DFT (PBEsol) gives NaAgGa2O4 (R-3m) ((1,1) superlattice) (remark: doubtful: the gap is so narrow that the bands may be inverted) an electron effective mass of 0.30 m_e.

r2SCAN+D3(BJ)-ATM predicts that Na7BiO6 (R3) has an electron effective mass of 0.42 m_e.

optB86b-vdW+U gives Ge6SiO8 (F-43m) an electron effective mass of 0.56 m_e.

TASK gives MgZnTh2N4 (Pmm2) an electron effective mass of 0.34 m_e.

TASK predicts that Zn6S3Se2Te (P3m1) has an electron effective mass of 0.22 m_e.

GLLB-SC predicts that B6AsN5 (P31m) has an electron effective mass of 0.41 m_e.

TPSS gives pseudocubic Si3P4 (P-43m) an electron effective mass of 0.39 m_e.

r2SCAN+D3(BJ)-ATM predicts that Al2Ga2GeO8 (C2/m) has an electron effective mass of 0.34 m_e.

DFT (PBEsol) gives half-Heusler titanium cobalt antimonide an electron effective mass of 2.03 m_e.

MVS predicts that CsAgTe (P63/mmc) has an electron effective mass of 0.20 m_e.

r2SCAN+SOC gives CaSnPbTe3 (Imm2) an electron effective mass of 0.13 m_e.

vdW-DF-C09 predicts that W2Se2STe (Cm) has an electron effective mass of 0.43 m_e.

r2SCAN meta-GGA gives AgGa4AlSe8 (P-42m) an electron effective mass of 0.18 m_e.

vdW-DF-C09 gives Sr2MgS3 (P-3m1) an electron effective mass of 0.41 m_e.

TASK gives InSb2O4Br (P4/mmm) an electron effective mass of 0.28 m_e.

PBEsol+D3 gives CsLiTeBr6 (P312) an electron effective mass of 2.39 m_e.

r2SCAN meta-GGA predicts that magnesium germanium nitride (P63/mmc) has an electron effective mass of 0.21 m_e.

DFT (PBEsol) predicts that Al2ZrO5 (Cmcm) has an electron effective mass of 1.46 m_e.

AK13 gives Rb2SrCdCl6 (Fm-3m) an electron effective mass of 0.75 m_e.

TM predicts that Bi2PbSnO6 (R-3) has an electron effective mass of 0.69 m_e.

r2SCAN meta-GGA gives PbGe4SSe4 (R3m) an electron effective mass of 0.26 m_e.

DFT-LDA gives CdMg5S5Se (P3m1) an electron effective mass of 0.23 m_e.

mBJ predicts that In4SbP3 (P-43m) has an electron effective mass of 0.09 m_e.

rMS-RPBEl predicts that Hg2Zn3S4Se (Imm2) has an electron effective mass of 0.10 m_e.

r2SCAN meta-GGA gives diindium pentatelluride (I4/m) (remark: doubtful) an electron effective mass of 0.32 m_e.

HSE06 hybrid DFT predicts that CsKAgAs (Ama2) has an electron effective mass of 0.26 m_e.

rev-vdW-DF2 predicts that CaGeTeSe (P2/m) has an electron effective mass of 0.21 m_e.

DFT (PBEsol) gives CsScSeTe (R3m) an electron effective mass of 0.51 m_e.

r2SCAN meta-GGA predicts that Mg2CdZnSe4 (R3m) has an electron effective mass of 0.24 m_e.

optB88-vdW gives BeHg3S4 (P-43m) (remark: doubtful: the gap is so narrow that the bands may be inverted) an electron effective mass of 0.07 m_e.

rVV10 predicts that ZrP2O6F2 (P-3m1) (remark: doubtful) has an electron effective mass of 1.08 m_e.

HLE17 predicts that SrZn2O3 (Immm) has an electron effective mass of 0.33 m_e.